Calculated properties

| formula | symmetry | system | method | remark | conduction band minimum below the vacuum level [eV] |
|---|---|---|---|---|---|
| orthorhombic ordered Ga0.2Al0.8P0.8As0.2 | Imm2 | (100) surface, film thickness 3.9 Å | DFT-PBEsol | - | 3.8 |
| Ge2O3 | - | neutral Ge vacancy (3-fold site) in a sheet, 30-atom cell | HSEsol | - | 2.1 |
| cubic Cs2ThCl6 | Fm-3m | (111) surface, film thickness 12.3 Å | r2SCAN+rVV10 | - | 2.0 |
| SrGa2Si2 | P-3m1 | (11-20) surface, 8.4 Å film | MS-PBEl | - | 3.0 |
| trigonal K6O2Se | P-31m | (11-20) surface, film thickness 13.8 Å | DFT (LDA) | - | 1.0 |
| tetragonal Li4UO5 | I4/m | (110) surface, film thickness 14.2 Å | PBEsol+SOC | - | 3.5 |
| rhombohedral YBiO3 | R-3 | (0001) surface, film thickness 9.8 Å | DFT-HSE06 | - | 3.0 |
| tetragonal HgS | P4_2/mnm | (001) surface, film thickness 12.5 Å | DFT-r2SCAN | - | 5.1 |
| ZrSnS4 | C2/m | sheet, 2 layers | r2SCAN+D3(BJ) | - | 5.4 |
| SrBiBS4 | C2/m | (001) surface, 14.6 Å film | TASK | - | 3.3 |
| tetragonal ordered In0.2Al0.8N | I-4 | (100) surface, film thickness 7.1 Å | DFT-PBEsol | - | 5.3 |
| BaTiF6 | - | (11-20) slab, thickness of about 7 Å, with substitution of the outermost F by H | DFT-HSE06 | - | 3.0 |
| monoclinic Tl3SeF | P2_1/m | (100) surface, film thickness 15.2 Å | DFT-PBEsol | - | 3.2 |
| CoAlCl6 | - | Zn on the Co site (ZnCo) in a sheet, substituted fraction x = 1/4 | DFT-HSE06 | doubtful | 8.3 |
| trigonal Fr2ThI6 | P-3m1 | (10-10) surface, film thickness 7.3 Å | DFT-HSE06 | - | 2.0 |
| barite (BaSO4) | - | (100) surface, film thickness 8.8 Å | vdW-DF3-opt1 | - | 1.4 |
| orthorhombic ordered InP0.5As0.5 | Pmc2_1 | (010) surface, film thickness 14.6 Å | HLE17 | - | 5.2 |
| rhombohedral ordered Cd0.8Hg0.2S0.8Se0.2 | R3m | (11-20) surface, film thickness 6.2 Å | r2SCAN+D3(BJ) | - | 4.1 |
| HfSe3 | - | sheet | r2SCAN+D3(BJ)-ATM | - | 4.8 |
| monoclinic InGa5Te3Se3 | Cm | 2D slab, 1L | HISS | doubtful | 3.3 |
| ScAgSnS3 | Cmcm | (010) surface, 13.7 Å film | GAM | - | 4.0 |
| Na2ZnPH | P21/m | (100) surface, 17.9 Å film | HISS | - | 0.8 |
| monoclinic SrTeO4 | C2/c | (001) surface, film thickness 8.2 Å | HSE03 | - | 4.0 |
| Cs2In2As2O | C2/m | (010) surface, 8.7 Å film | DFT-PBEsol | - | 3.0 |